{"formula": "short-circuited Mo(110)/Hf0.5Zr0.5O2(001)/Mo(110) capacitor with a polar Pca2_1 film", "case": "8 cation planes thick, ordered alloy, bcc Mo strained to fit the film, abrupt single-domain model, polarization counted from cubic fluorite, with 1 O added for each outermost cation at its top interface, polarized toward the top interface, planes counted from the interface that the polarization points away from", "xc": "r2SCAN+rVV10", "remark": "not checked against measurements", "N(EF) in cation plane 1 [per eV per cation]": 0.085, "N(EF) in cation plane 2 [per eV per cation]": 0.0047, "N(EF) in cation plane 3 [per eV per cation]": 0.00026, "N(EF) in cation plane 4 [per eV per cation]": 2.2e-05, "N(EF) in cation plane 5 [per eV per cation]": 1.9e-05, "N(EF) in cation plane 6 [per eV per cation]": 0.00025}
{"formula": "short-circuited W(110)/Hf0.5Zr0.5O2(001)/W(110) capacitor with a polar Pca2_1 film", "case": "8 cation planes thick, ordered alloy, bcc W strained to fit the film, abrupt single-domain model, polarization counted from cubic fluorite, with 1/2 O added for each outermost cation at its top interface, polarized away from the top interface, planes counted from the interface that the polarization points away from", "xc": "r2SCAN+rVV10", "remark": "not checked against measurements", "N(EF) in cation plane 1 [per eV per cation]": 0.057, "N(EF) in cation plane 2 [per eV per cation]": 0.0027, "N(EF) in cation plane 3 [per eV per cation]": 0.00018, "N(EF) in cation plane 4 [per eV per cation]": 1.4e-05, "N(EF) in cation plane 5 [per eV per cation]": 4.9e-05, "N(EF) in cation plane 6 [per eV per cation]": 0.00054}